Calculated properties

1. L10 MnGa, molybdenum incorporated on the manganese sublattice (Mo(Mn)), doped with 6.25% molybdenum and biaxially strained by +1.5% in the (001) plane: PBEsol a 2.727 angstrom, lattice parameter c 3.551 angstrom, mean dopant-site bond length (CN = 12) 2.698 angstrom, change in average atomic volume 1.179 %
2. CoPdSi2 (space group P21/m): PBE a 5.415 angstrom, length of lattice vector b 3.288 angstrom, lattice parameter c 5.999 angstrom, crystal density 6.889 g cm⁻³, average nearest-neighbor distance 2.328 angstrom, β (conventional cell) 90.97 deg
3. Hf2TiN3 (space group Immm, orthorhombic), tantalum incorporated on the hafnium sublattice (Ta(Hf)), Ta doping level: 10%: PBE a 3.153 angstrom, length of lattice vector b 4.441 angstrom, lattice parameter c 9.438 angstrom, mean dopant-site bond length (CN = 6) 2.229 angstrom, change in average atomic volume -0.585 %
4. CdS (space group I-4m2), under -0.5% of biaxial strain in the (001) plane: PBE a 4.174 angstrom, lattice parameter c 5.986 angstrom
5. NaLiTa2O6 (space group R3, rhombohedral): PBE a 5.398 angstrom, lattice parameter c 13.89 angstrom, crystal density 6.931 g cm⁻³, average nearest-neighbor distance 2.001 angstrom, average distance from Ta to its 6 nearest neighbors 2.006 angstrom
6. PbCdSeTe (space group R3m, rhombohedral), gold incorporated on the cadmium sublattice (Au(Cd)), doped with 25% gold and biaxially strained by -0.5% in the (0001) plane: PBE a 4.331 angstrom, lattice parameter c 21.14 angstrom, mean dopant-site bond length (CN = 6) 2.933 angstrom, change in average atomic volume -1.515 %
7. FeNiB2 (space group Amm2, orthorhombic), cobalt incorporated on the iron sublattice (Co(Fe)), Co doping level: 16.7%: PBEsol a 3.000 angstrom, length of lattice vector b 2.845 angstrom, lattice parameter c 7.261 angstrom, mean dopant-site bond length (CN = 7) 2.114 angstrom, change in average atomic volume -0.195 %
8. ThCr2Si2-type BaPd2As2 (space group I4/mmm, tetragonal), yttrium incorporated on the barium sublattice (Y(Ba)), 1/5 substitution: r2SCAN a 4.486 angstrom, lattice parameter c 10.28 angstrom, mean dopant-site bond length (CN = 18) 3.387 angstrom, change in average atomic volume -2.842 %